Simulation summary

orthorhombic Mo2Si3C5 (space group Imm2), (010) facet, thickness t = 22.9 Å / HSE12s / density of electronic states g(E) within roughly 0.2 eV on either side of the Fermi level: 0.245 states/eV per atom
V2Mn3Al (space group P4/mmm), (101) surface, 8.2 Å film / DFT-r2SCAN (remark: doubtful) / density of electronic states g(E) within roughly 0.2 eV on either side of the Fermi level: 0.589 states/eV per atom / spin polarisation near the Fermi level: 3.35 % / maximum site-projected spin moment: 3.971 Bohr magnetons
NiAs-type PdTe / DFT-HSE06 / density of electronic states g(E) within roughly 0.2 eV on either side of the Fermi level: 0.412 states/eV per atom / mean Fermi speed: 6.853 10⁵ m/s
monoclinic Ca2RuRhO6 (space group C2/m), (110) facet, thickness t = 8.9 Å / DFT-PBEsol (remark: doubtful) / density of electronic states g(E) within roughly 0.2 eV on either side of the Fermi level: 0.504 states/eV per atom / spin polarisation near the Fermi level: -0.46 % / maximum site-projected spin moment: 0.535 Bohr magnetons
monoclinic Au4Sn2Bi3 (space group C2/m) / vdW-DF-cx / density of electronic states g(E) within roughly 0.2 eV on either side of the Fermi level: 0.483 states/eV per atom
tetragonal Ti3IrRh2 (space group P4/mmm), (110) facet, thickness t = 8.2 Å / r2SCAN+D3(BJ) / density of electronic states g(E) within roughly 0.2 eV on either side of the Fermi level: 0.723 states/eV per atom
BaZn2Al (space group R-3m), (11-20) surface, 6.6 Å film / DFT-r2SCAN / density of electronic states g(E) within roughly 0.2 eV on either side of the Fermi level: 0.492 states/eV per atom
hexagonal HfPdAs (space group P-62m), (10-10) facet, thickness t = 17.2 Å / DFT-r2SCAN / density of electronic states g(E) within roughly 0.2 eV on either side of the Fermi level: 0.590 states/eV per atom
hexagonal YCuSi (space group P63/mmc), (11-20) facet, thickness t = 8.2 Å / DFT-r2SCAN / density of electronic states g(E) within roughly 0.2 eV on either side of the Fermi level: 0.413 states/eV per atom
hexagonal Sc6AgTe2 (space group P-62m) / rev-vdW-DF2 / density of electronic states g(E) within roughly 0.2 eV on either side of the Fermi level: 1.162 states/eV per atom
TiTaMo2 (space group Cmcm), (001) surface, 9.0 Å film / DFT-PBEsol / density of electronic states g(E) within roughly 0.2 eV on either side of the Fermi level: 0.987 states/eV per atom
tetragonal CoPdNi2 (space group P4/mmm) / PBEsol+SOC / density of electronic states g(E) within roughly 0.2 eV on either side of the Fermi level: 1.128 states/eV per atom / maximum site-projected spin moment: 1.778 Bohr magnetons / magnitude of the largest atomic orbital magnetic moment: 0.079 Bohr magnetons
Nb6VPt (space group I4/mmm), (100) surface, 9.1 Å film / DFT-r2SCAN / density of electronic states g(E) within roughly 0.2 eV on either side of the Fermi level: 0.966 states/eV per atom
tetragonal RuNi2Cu (space group P4/mmm) / BEEF-vdW / density of electronic states g(E) within roughly 0.2 eV on either side of the Fermi level: 1.220 states/eV per atom / mean Fermi speed: 2.418 10⁵ m/s
rhombohedral MnPdS2 (space group R-3m), (10-10) facet, thickness t = 5.4 Å / vdW-DF-C09 / density of electronic states g(E) within roughly 0.2 eV on either side of the Fermi level: 0.597 states/eV per atom / spin polarisation near the Fermi level: 4.15 % / maximum site-projected spin moment: 2.400 Bohr magnetons
tetragonal BaCuAlSi2 (space group I-4m2), (100) facet, thickness t = 6.5 Å / DFT (LDA) (remark: doubtful: the average over energy may be far from the value at the Fermi level itself, and can even change the other way) / density of electronic states g(E) within roughly 0.2 eV on either side of the Fermi level: 0.398 states/eV per atom
orthorhombic V2MoB4 (space group Immm) / DFT-r2SCAN / density of electronic states g(E) within roughly 0.2 eV on either side of the Fermi level: 0.377 states/eV per atom
hexagonal Ti4SnC2Se (space group P-6m2), (11-20) facet, thickness t = 4.8 Å / DFT-PBEsol / density of electronic states g(E) within roughly 0.2 eV on either side of the Fermi level: 0.420 states/eV per atom
Zr8Sn, (110) slab, ~14 Å thick ({100} of the parent cubic lattice) / HSEsol / density of electronic states g(E) within roughly 0.2 eV on either side of the Fermi level: 1.247 states/eV per atom
InGa2N2As (space group P3m1) / DFT-HSE06 / density of electronic states g(E) within roughly 0.2 eV on either side of the Fermi level: 0.070 states/eV per atom
monoclinic Y2Cu2Ga (space group C2/c), (010) facet, thickness t = 8.1 Å / r2SCAN+SOC / density of electronic states g(E) within roughly 0.2 eV on either side of the Fermi level: 0.778 states/eV per atom
hexagonal Y2PTe (space group P63/mmc) / DFT-PBEsol / density of electronic states g(E) within roughly 0.2 eV on either side of the Fermi level: 0.428 states/eV per atom / GH: 52.05 GPa / polycrystalline Young's modulus (Hill): 128.3 GPa / C11: 133.1 GPa / C12: 45.83 GPa / C13: 55.49 GPa
VMoN (space group P4/nmm) / vdW-DF2 / density of electronic states g(E) within roughly 0.2 eV on either side of the Fermi level: 0.629 states/eV per atom
Ti2Cr2C3 (space group C2/m), (001) surface, 9.6 Å film / DFT-PBEsol / density of electronic states g(E) within roughly 0.2 eV on either side of the Fermi level: 0.658 states/eV per atom / spin polarisation near the Fermi level: -4.05 %
rhombohedral TiCoAl2 (space group R3m), (11-20) facet, thickness t = 7.1 Å / DFT-PBEsol / density of electronic states g(E) within roughly 0.2 eV on either side of the Fermi level: 0.891 states/eV per atom
monoclinic VSn2Se6 (space group C2/m) / r2SCAN+D3(BJ) / density of electronic states g(E) within roughly 0.2 eV on either side of the Fermi level: 0.326 states/eV per atom / spin polarisation near the Fermi level: 72.44 % / maximum site-projected spin moment: 1.448 Bohr magnetons
monoclinic La2ZnSi (space group P21/m), (010) facet, thickness t = 6.2 Å / vdW-DF3-opt1 / density of electronic states g(E) within roughly 0.2 eV on either side of the Fermi level: 1.119 states/eV per atom
monoclinic Ca2AuGe2 (space group C2/m), (010) facet, thickness t = 4.4 Å / optB88-vdW / density of electronic states g(E) within roughly 0.2 eV on either side of the Fermi level: 0.628 states/eV per atom
orthorhombic Sc6Ru5Sn (space group Immm), (001) facet, thickness t = 20.3 Å / DFT-r2SCAN / density of electronic states g(E) within roughly 0.2 eV on either side of the Fermi level: 0.627 states/eV per atom
Hf2InN (space group R3m), (11-20) surface, 8.0 Å film / DFT-PBEsol / density of electronic states g(E) within roughly 0.2 eV on either side of the Fermi level: 0.675 states/eV per atom
cubic TiPdNiSn (space group F-43m), (110) facet, thickness t = 8.8 Å / DFT-PBEsol / density of electronic states g(E) within roughly 0.2 eV on either side of the Fermi level: 0.885 states/eV per atom
tetragonal Mg2Rh3In (space group P4/mmm), (110) facet, thickness t = 8.9 Å / r2SCAN+SOC / density of electronic states g(E) within roughly 0.2 eV on either side of the Fermi level: 0.535 states/eV per atom